crystal & symmetry & case & theory & D(E) averaged from about 0.4 eV below to about 0.4 eV above E$_{F}$ [states/eV per atom] & spin polarization around the Fermi energy [%] & total spin moment per cell [μB] & largest local magnetic moment (spin contribution) [μB] \\
\hline
Rh$_{2}$FeSe$_{4}$ & P$\bar{1}$, no. 2 & copper dopant on an iron site, substituted fraction x = 1/4 & DFT-PBEsol & 0.578 & -1.62 & 1.631 & 1.535 \\